Computed values

- monoclinic HfO2, Ca_Hf–V_O complex: hybrid DFT (HSE06) (remark: shallow levels aren't counted) lowest stable charge -2 e